DFT results

| formula | symmetry | case | functional | remark | result |
|---|---|---|---|---|---|
| amorphous 5:1:6 indium-gallium-zinc oxide | - | Zn atom (bonded to 5 O at 1.97 to 2.10 Å), defect-free, quenched sample 4 | HSE06 on r²SCAN geometries | such values missed their lab check; a learned potential made the glass; the sign means little, as η is near 1 | ⁶⁷Zn quadrupole coupling C_Q (eQV_zz/h) 21.5 MHz |
| gas-phase dissociation SiMe3Cl⁺ → SiMe3⁺ + Cl | - | - | ωB97M-V//ωB97X-D3(BJ) | not checked against measurements | dissociation energy (T = 0 K) 1.43 eV |
| germanium-doped GaAs (F-43m) with a dopant concentration of 3.4×10²⁰ atoms/cm³ (1.56% of the gallium replaced) | - | periodic array of neutral dopants, at the undoped r2SCAN lattice, no spin-orbit coupling | r2SCAN | the same calculation in HSE06 missed its lab check; the Fermi level is uncertain; the sampled k-points may miss some valleys | EF − EV 1.521 eV; shift of the absorption edge to higher energy 0.638 eV |
| bare (-111) surface of monoclinic HfO2 | - | surface Hf atom (bonded to 6 O, and to F of the adsorbate; 1.2 Å below the adsorbate-free surface's top heavy atom) beside intact adsorbed SF6, coverage 0.76 per nm² | r²SCAN on r²SCAN+rVV10 geometries | - | atoms-in-molecules (AIM) charge on Hf in the ground state 2.63 e; atoms-in-molecules (AIM) charge on Hf with the core vacancy present and its charge counted 2.77 e |
| intermediate in the aqueous oxidation of the Si-Ge bond of SiH2(GeH3)-GeH3 (a cluster model of SiGe) by ClO⁻ | - | 3 further explicit waters, etchant at 1 mol/L, multistep oxidation; at this point: adduct | B3LYP-D4/C-PCM | - | Si–Ge_LG distance (LG: leaving group) 2.518 Å; length of the new Si-O bond 1.932 Å; entering group–reaction centre–leaving group bond angle 176 ° |
| gas-phase reaction SiMe3(iBu) → SiMe3 + iBu | - | - | PBE0-D3(BJ) | - | r(Si-C), leaving ligand, reactant geometry 1.888 Å; total Wiberg-Mayer bond order to the dissociating ligand 0.88; inverse compliance constant of the breaking bond 269 N/m; Bader charge of the leaving ligand in the reactant -0.70 e; De to unrelaxed fragments 407 kJ/mol |
| ligand-exchange pathway from SiH3N(CH3)2 + SiH2Cl2 to SiH3Cl + SiH2ClN(CH3)2 in the gas phase | - | - | PBE0-D3(BJ)//ωB97X-D3(BJ) | not checked against measurements | enthalpy change from reactants to products at 298 K -19.9 kJ/mol |
| dissociative electron ionisation of an isolated ZnCl2(AsH3) molecule into ZnCl(AsH3)⁺, atomic chlorine and 2 outgoing electrons | - | - | CCSD(T)//ωB97X-D3(BJ) | not checked against measurements | minimum energy thermochemically required for the reaction at 0 K 10.75 eV |
| aqueous [In(HP2O7)(OH)(H2O)3]⁻ | - | octahedral, singlet, ligand bound by 2 phosphoryl O, protonated at phosphoryl O; ligand, in any protonation state: pyrophosphate | ωB97M-V/SMD//B3LYP-D4 with no outer waters | - | HOMO energy -9.961 eV; E_LUMO (possibly a diffuse state) 0.280 eV; solvation energy ΔE_solv in implicit solvent -447.8 kJ/mol; dipole moment about the center of mass 24.33 D |
| pristine Ru(0001) | - | reaction MoO2Cl2 → MoOCl2* + O* at a full inhibitor layer of butanethiol (bound by BuSH → C4H9S* + ½ H2; 5.7 per nm²), 1.57 nm² cell, gas at 10 Pa | transition-state theory on optB88-vdW//r²SCAN+rVV10 | not checked against measurements; from a constrained structure, not a true saddle; the inhibitors move aside, over an unknown barrier; the top may be a constrained point on the way into the layer; with estimated vibrations | activation energy of the reaction from the adsorbed state, from the local Arrhenius slope at 400 °C 2.08 eV; log10[k(400 °C)/s⁻¹] for the adsorbed precursor state reacting -3.0; decadic logarithm of the reverse reaction rate constant, k in s⁻¹, at 400 °C -1.2; log10 of the forward turnover frequency in s⁻¹ at 400 °C, neglecting the reverse reaction -10.7 |
| the gas-phase abstraction Ir(acac)(CO)2 + NH2 → Ir(CH3C(O)CHC(CH2)O)(CO)2 + NH3 | - | acac: acetylacetonate | transition-state theory with Eckart tunneling on ωB97M-V//ωB97X-D3(BJ) | not checked against measurements | log10 k_HPL at 100 °C (k in cm³/molecule/s) -16.5; log10 k_HPL at 200 °C (k in cm³/molecule/s) -15.9; log10 k_HPL at 300 °C (k in cm³/molecule/s) -15.4; log10 k_HPL at 400 °C (k in cm³/molecule/s) -15.0 |
| solid Ga(C13H20N2O2)Cl (C13H20N2O2 has SMILES CC([O-])=CC(C)=NCCCN=C(C)C=C(C)[O-]) | - | molecular crystal, space group P-1, 2 formula units per primitive cell | rev-vdW-DF2 | - | mean Ga-Cl bond length 2.257 Å; mean Ga-O bond length 1.959 Å; mean Ga-N bond length 2.001 Å; shortest intermolecular d(O···H) 2.31 Å; shortest intermolecular d(Cl···H) 2.67 Å; shortest intermolecular d(C···H) 2.65 Å |
| free-standing (010) slab of monoclinic (P21/c) Hf0.5Zr0.5O2 with 6 cation layers | - | Hf and Zr in alternate planes, with 2 HCl taken up on each face per 27 Å² cell | HSE06 on r²SCAN+rVV10 geometries | not checked against measurements | specific surface energy (mean of both faces, relative to the crystal and free HCl at 0 K) 0.0 J/m2; excess energy over the bulk monoclinic (P21/c) polymorph and free HCl molecules at 0 K -9.8 meV per cation; average adsorption energy E_ads per HCl molecule, referenced to the clean slab (negative if favourable) -1.152 eV |
| aluminum vacancy on the (10-1)-oriented surface of P21/m-structured AuAl terminated by both Al and Au atoms | - | ideal cut, lowest-energy termination, cell with β = 92° | RPBE + transition-state theory with r²SCAN vibrations | the same calculation in r2SCAN missed its lab check on pure metals' adatoms; a lower path may exist; a lower form of the defect may exist; may depend on the cell's size; this ideal face wouldn't be stable in equilibrium | log10 of the defect diffusivity perpendicular to [010] in cm²/s at 300 °C -10.4; log10 of the surface mass-transport diffusivity δD (cm³/s) at 100 °C across [010], stoichiometric crystal -29.7; log10 of the surface mass-transport diffusivity δD (cm³/s) at 300 °C across [010], stoichiometric crystal -22.6; log10 of the surface mass-transport diffusivity δD (cm³/s) at 400 °C across [010], stoichiometric crystal -20.6 |
| SiO2 on the {0001} faces of 4H-SiC (structural model 3) | - | C atom (bonded to 4 Si at 1.88 to 2.02 Å; 2.0 Å from the defect's centre; 1.2 Å into the 4H-SiC from the interface at the Si face (0001) of 4H-SiC) at a Si dangling bond (backed by three C) (charge -1; 0.4 Å into the 4H-SiC from the interface at the Si face (0001) of 4H-SiC) in a stack | r²SCAN ΔSCF on HSE06 geometries | atoms' shifts narrowly missed their lab check; one small model of the interface | C 1s binding energy shift with respect to the same atom without the defect -0.97 eV |
| amorphous 3:1:2 indium-gallium-zinc oxide | - | H atom (of a hydroxyl; nearest O at 0.980 and 2.00 Å; its O has Zn at 1.94 Å (which has 4 O), In at 2.23 Å (6 O), Ga at 2.33 Å (5 O)) at interstitial H (charge -1; as a hydroxyl; nearest metals Zn at 2.5 Å, Ga at 2.9 Å, In at 2.9 Å, Ga at 2.9 Å and In at 3.0 Å) | LAK on r²SCAN geometries | such values missed their lab check, which had only other elements; a learned potential made the glass; it may ionize in a larger cell; metals trap two of the electrons, and in HSE06 such forms are almost never as stable as charge +1 | ²H quadrupole coupling C_Q (eQV_zz/h) 0.251 MHz; asymmetry ηQ of the quadrupole coupling tensor 0.01 |
| low-cristobalite SiO2(101) surface with 4.9 F per 100 Å² | - | etch step (*O)2SiF2 + CF2(g) → (*O)SiF2-CF2-*O (CF2 inserting into the Si-O back bond; once the site has reacted with 1 HF), 1.63 nm² cell | r²SCAN+rVV10 | not checked against measurements | adsorption energy of the pre-reaction complex (negative if exothermic) -0.24 eV; reaction energy from separated reactants to product -0.86 eV; energy change on forming the product from the separated reactants at the most favourable site identified -0.92 eV |
| parallel-plate capacitor of wurtzite-type Zn0.67Mg0.33O(0001) with both Pt(111) plates grounded | - | 8 cation planes thick, ordered alloy with zigzag chains of the rarer cation, fcc Pt strained to fit the film, abrupt single-domain model | PBEsol with a finer k-mesh on r²SCAN+rVV10 geometries | the same calculation in HSE06 missed its lab check; a band edge may be pinned at the Fermi level | electron Schottky barrier height with polarization pointing away from the interface 0.12 eV; n-type SBH (polarization into the interface) 0.68 eV; Φp (P pointing away from the interface) 1.49 eV; hole barrier height for polarization directed toward the interface 0.93 eV |
| 4H-SiC | P63mc, no. 186 | Au interstitial, in its lowest form at each charge | r2SCAN | not checked against measurements | lowest eigenvalue of the elastic dipole tensor in charge state +1, with the Fermi level at the VBM (positive for lattice expansion) 23.3 eV; elastic dipole P_mid (intermediate eigenvalue, positive for outward expansion of the crystal), charge +1, EF = VBM 26.9 eV; largest principal value of the elastic dipole tensor in charge state +1 with the Fermi level at the VBM (positive for lattice expansion) 27.3 eV |
| cubic AlNi | Pm-3m, no. 221 | freestanding (110) thin film (t = 1.21 nm), 6 atomic layers, 300 K, current along [1-10] | PBEsol on rescaled r²SCAN geometries | not checked against measurements | G_ball/W 13.9 G₀/nm; Sharvin conductance per unit area 0.890 ×10¹⁵ S/m²; ballistic conductance per area normalized to the bulk value 0.863; CRTA conductivity divided by the bulk value at identical τ 0.784 |
| pristine RuAl (110) facet | - | C atom (in C4H4S; bonded to H and C, and to Al and 2 Ru of the surface) of reacted thiophene (rearranged), coverage 1.00 per nm² | r²SCAN on r²SCAN+rVV10 geometries | other products may be lower | atoms-in-molecules (AIM) charge on C in the ground state -0.66 e; atoms-in-molecules (AIM) charge on C with the core vacancy present and its charge counted -1.20 e; gain in QTAIM electron population of the adsorbate due to the core hole (exaggerates the charge transfer) 0.98 |
| the reaction Rh(acac)3(g) + 3/2 H2(g) → Rh(s) + 3 CH3CCH(g) + 3 CH2CO(g) + 3 H2O(g) | - | acac: acetylacetonate | optB88-vdW//rev-vdW-DF2 | this method missed its lab check, putting depositions too far uphill | reaction energy (electronic) 9.52 eV; ΔG_rxn (200 °C, each gas at 1 bar) 3.42 eV; ΔG_rxn (300 °C, each gas at 1 bar) 2.25 eV; ΔG_rxn (400 °C, each gas at 1 bar) 1.09 eV |
| Si-Si bond cleavage in Si(SiH3)F2-SiH3 (a cluster model of silicon) by NH3 in aqueous solution | - | 3 further explicit waters, etchant at 1 mol/L, associative path | ωB97M-V/SMD//B3LYP-D4 | this method missed its lab check | gas-phase electronic term ΔE‡_gas of the Gibbs energy of activation at 25 °C 76.5 kJ/mol; implicit-solvent correction to the activation free energy at 25 °C 31.3 kJ/mol; zero-point component ΔE_ZPE of the Gibbs activation energy at 25 °C -3.7 kJ/mol; thermal enthalpy term ΔH‡_therm of the Gibbs energy of activation at 25 °C -3.1 kJ/mol; ΔG‡ − ΔH‡ at 25 °C (entropic term, −TΔS‡) 6.6 kJ/mol |
| amorphous InGaZnO4 | - | In atom (bonded to 6 O; 3.67 Å from the defect) at interstitial H (charge -1; as H on metal; nearest metals In at 1.9 Å, Zn at 2.1 Å, Ga at 2.1 Å, Zn at 2.3 Å and In at 3.1 Å) | LAK on r²SCAN geometries | such values missed their lab check, which had only other elements; a learned potential made the glass; usually not the lowest form at this charge | ¹¹⁵In quadrupolar coupling constant C_Q -237 MHz |